DFT results

At the PET-OMAD-S+D3(BJ) (machine-learned potential) level, Sn2S3Te (R-3m) shows a formation energy from the elements of -0.4 eV atom⁻¹.
At the LDA level, monoclinic MoWAs2I2 (Pm) (remark: doubtful: it includes the strain energy of another functional's geometry) shows a formation energy from the elements of -0.1 eV atom⁻¹.
At the MACE-MPA-0 (machine-learned potential) level, cubic Co4MoNb (F-43m) shows a formation energy from the elements of -0.1 eV atom⁻¹.
According to SevenNet-0 (machine-learned potential), monoclinic NbTaBi2O8 (Pm) has a formation energy from the elements of -2.0 eV atom⁻¹.
According to PBE, orthorhombic MoWSe3Te (Pmc21) (remark: doubtful: it includes the strain energy of another functional's geometry) has a formation energy from the elements of -0.5 eV atom⁻¹.
According to PBE, monoclinic Si3GeCSn (Cm) has a formation energy from the elements of 0.4 eV atom⁻¹.
At the PBE+D3(BJ) level, tetragonal AlGa2P3 (I-4m2) (remark: doubtful: it includes the strain energy of another functional's geometry) shows a formation energy from the elements of -0.5 eV atom⁻¹.
According to LDA, monoclinic Ga2Al4As3I3 (Cm) (remark: doubtful: it includes the strain energy of another functional's geometry) has a formation energy from the elements of -0.3 eV atom⁻¹.